Task: estimate the HSE06 ΔSCF on r2SCAN geometries result for an O atom (neighbours Ga at 1.91 Å (which has 3 O), Zn at 2.06 Å (4 O), In at 2.11 Å (5 O), In at 2.34 Å (6 O); 3.21 Å from the defect) at interstitial H (charge -1; as H on metal; nearest metals Ga at 1.6 Å, Zn at 1.8 Å, In at 2.5 Å, Zn at 2.7 Å and Ga at 3.1 Å) in a-In–Ga–Zn–O with cation ratio In:Ga:Zn = 4:1:1 (remark: not checked against measurements; a learned potential made the glass; usually not the lowest form at this charge; includes a lasting rearrangement of the glass; without the cell's charged background, about 0.2 eV higher per unit of positive charge).
Answer: ΔBE(O 1s) relative to the O mean in the defect-free film 0.36 eV

Task: estimate the PBEsol (partly with r2SCAN force constants) + T-matrix and Boltzmann transport result for P on Be's site in wurtzite BeO (P63mc) (charge +1, no free-carrier scattering, averaged over directions) (remark: the same calculation in r2SCAN missed its lab check on dopants that give free carriers; the defect's scattering is probably a little low; from a small supercell, whose images affect the defect strongly; rough, as an atom is too loosely held to be harmonic).
Answer: lattice heat conductivity for 1 × 10¹⁷ defects per cubic centimetre at 300 K 369 W/m-K, κL at 300 K with 1 × 10¹⁸ defects/cm³ 357 W/m-K, lattice heat conductivity for 1 × 10¹⁹ defects per cubic centimeter at 300 K 292 W/m-K, κ_latt(300 K) at a defect concentration of 1×10²⁰ cm⁻³ 118 W/m-K and lattice thermal conductivity at 300 K for a defect concentration of 1 × 10²¹ cm⁻³ 23.5 W/m-K

Q: What does DFT-HSE06 give for a calcium–titanium defect pair (CaHf–TiHf) in monoclinic HfO2 (charge -1, spin 1/2, about C1 symmetry, nucleus: Hf with 7 O at 2.02 to 2.28 Å, 2.15 Å from the atom with the most spin) (remark: this charge is never the stable one; the isotropic part lacks core polarization)?
A: The ¹⁷⁷Hf principal hyperfine coupling constant (smallest in magnitude) is -7.38 MHz, the hafnium-177 hyperfine interaction tensor eigenvalue with the middle absolute value is -10.1 MHz and the ¹⁷⁷Hf HFC principal value Aii (greatest in magnitude) is -10.6 MHz.

Q: What does r2SCAN molecular dynamics give for the recoil ejection of Cu from the surface of O-modified Cu(111) (1.5 O nm⁻² added to the bare surface) (one trajectory following a 6.243 eV push of Cu directly away from the surface along its normal, 9 Cu-Cu and 1 Cu-O bonds holding it, 1.09 Å beneath the uppermost atom, 0.66 nm² cell at 0 K)?
A: The potential energy gain after 13.57 fs is 0.47 eV, the potential energy gain after 24.73 fs is 0.70 eV, the potential energy gain after 38.92 fs is 1.74 eV, the potential energy gain after 54.69 fs is 2.78 eV, the potential energy gain after 69.46 fs is 3.51 eV and the potential energy gain after 90.45 fs is 4.20 eV.

Q: What does ωB97M-V/C-PCM//B3LYP-D4 give for the hydrolytic cleavage of the Si–N bond of SiF2-NH in the cyclic silicon nitride cluster SiF2NH(SiH2NH)3 by aqueous acid (H3O⁺) (extra explicit waters: 3, etchant: 1 M, mechanism: associative) (remark: this method missed its lab check; the change with temperature is unreliable; ωB97M-V's Si-N barriers are far below those from measured etch rates)?
A: The common logarithm of the transition-state theory (TST) rate per bond per second in 1 molar etchant at 80 °C is 4.3 and the common logarithm of the transition-state theory (TST) rate per bond per second in 1 molar etchant at 160 °C is 4.3.

Task: estimate the HSEsol result for niobium on the gallium site (NbGa) in wurtzite GaN (#186) (ground-state structure at each charge state q) (remark: not checked against measurements).
Answer: E(+1/0) - E_VBM 3.07 eV, pressure coefficient of ε(+1/0) − EV 5 meV/GPa and pressure coefficient of the depth of the (+1/0) charge transition level below the conduction band edge 32 meV/GPa

Q: What does optB88-vdW on rev-vdW-DF2 geometries give for an ordered monolayer of the phosphonic acid C12H27O3P (R-PO(OH)2 → RPO3H* + H*, R = dodecyl, H* on a surface anion) on pristine RuO2(110) (2-molecule cell, 3.4 molecules/nm²) (remark: not checked against measurements; r2SCAN+rVV10's magnetism here may be an artefact; a proton has passed between the heads, so the equation gives their average form; without spin, though the layer may be magnetic)?
A: The average reaction energy per adsorbate (uncoated surface and gas as reference, negative = favourable) is -4.45 eV.

Q: What does r2SCAN ΔSCF give for a Ga atom (with a share of the trapped electrons; neighbours O at 1.88, 1.89 and 1.97 Å; nearest metal Zn at 2.38 Å; 4.63 Å from the defect) at an O vacancy holding one H (charge -1; as H on metal; the missing O was bonded to 1 Ga and 3 Zn; nearest metals Ga at 1.7 Å, Zn at 1.8 Å, Zn at 2.3 Å, Zn at 2.6 Å and Zn at 3.1 Å) in amorphous Ga-Zn oxide (Ga:Zn = 1:5) (remark: not checked against measurements; a learned potential made the glass; it may ionize in a larger cell; metals trap two of the electrons, and in HSE06 such forms are almost never as stable as charge +1; without the cell's charged background, about 0.2 eV higher per unit of positive charge)?
A: The ΔBE(Ga 2p) relative to the Ga mean in the defect-free film is -0.86 eV.

Q: What does ωB97X-D3(BJ) give for gaseous W(CH3)2F4?
A: The dipole moment μ is 1.30 D.

Task: estimate the transition-state theory on HSE06-D3(BJ)//r2SCAN+rVV10 result for the reaction Ga(CH3)2* → GaCH3* + CH3* (decomposition of an adsorbed fragment; the group's CH3 moves to a surface Ga atom that is three or more bonds from its site, and its Ga atom bonds to a surface Sb atom that is two bonds from its site) at two bonded surface atoms (Ga-CH3 and Sb-Ga(CH3)2) on otherwise clean GaSb(110) surface (surface cell area 1.58 nm²) (remark: r2SCAN+rVV10 missed its lab check on barriers; a lower path may exist).
Answer: base-10 logarithm of the rate constant (s⁻¹) at 400 °C, with the start of the path as the reference state 5.1, base-10 logarithm of the rate constant (s⁻¹) at 550 °C, with the start of the path as the reference state 6.4 and base-10 logarithm of the rate constant (s⁻¹) at 700 °C, with the start of the path as the reference state 7.4

Q: What does r2SCAN+rVV10 give for the removal of one surface atom as AsO(g) on initially bare GaAs(110), after adsorbing 8.9 O per nm² (1.35 nm² cell) (remark: not checked against measurements; a rebuilt layer, which a real surface needn't reach; an upper bound)?
A: The energy required for removal at the least strongly held site found, any ligands being taken from the surface is 4.55 eV.

Q: What does B3LYP-D4/C-PCM with no outer waters give for [MoO2(C6H4O2)(C6H5O2)(H2O)]⁻(aq) (distorted octahedral, singlet, ligand bound by 3 phenolic O, protonated at phenolic O; ligand, in any protonation state: catecholate)?
A: The highest vibrational wavenumber in the harmonic approximation is 3834 cm^-1.